DFT results

HfSiCSn (R3m) was studied in RPA@r2SCAN, where its E_form equals 0.51 eV per atom. Within DFT-r2SCAN, orthorhombic AlCdNO (Pmc2_1) is found to have an E_form of -1.48 eV per atom. Within DFT (LDA), rhombohedral Ba3La4O9 (barium lanthanum oxide) (R32) (remark: doubtful: it includes the strain energy of another functional's geometry) is found to have an E_form of -3.38 eV per atom. Within PET-OMat-S (machine-learned potential), trigonal CdZn2Te3 (cadmium zinc telluride) (P31m) is found to have an E_form of -0.46 eV per atom. Within DFT-r2SCAN, hexagonal TiRuWN3 (titanium ruthenium tungsten nitride) (P-6) is found to have an E_form of -0.60 eV per atom. Within r2SCAN+rVV10, trigonal TlSnSe3 (thallium tin selenide) (P-31m) (remark: doubtful: it includes the strain energy of another functional's geometry) is found to have an E_form of -0.24 eV per atom. Within DFT-PBEsol, monoclinic Ge7S2Se2Te3 (C2/m) is found to have an E_form of -0.16 eV per atom. Within DFT-PBEsol, orthorhombic RbSi2N2I3 (Pmmn) is found to have an E_form of -0.33 eV per atom. Within DFT-HSE06, hexagonal Ti6Al2C (titanium aluminum carbide) (P-62m) is found to have an E_form of -0.42 eV per atom. GaBF4 (I-42m) was studied in PET-MAD-S 1.6 (machine-learned potential), where its E_form equals -2.62 eV per atom. NbCoPtSi2 (I-4m2) was studied in r2SCAN+rVV10 (remark: doubtful: it includes the strain energy of another functional's geometry), where its E_form equals -0.50 eV per atom. cubic Cs2Se (cesium selenide) (Fm-3m) was studied in DFT-r2SCAN, where its E_form equals -1.28 eV per atom. Sr2BN2H (R-3m) was studied in DFT (LDA), where its E_form equals -1.26 eV per atom. Within DFT-HSE06, monoclinic BaAuO2 (barium gold oxide) (C2/m) is found to have an E_form of -1.49 eV per atom. Ba3Sc2ZrS9 (P-3m1) was studied in MACE-MPA-0 (machine-learned potential), where its E_form equals -1.70 eV per atom. trigonal intermetallic LuZr3Al8 (P3m1) was studied in DFT-PBEsol, where its E_form equals -0.53 eV per atom.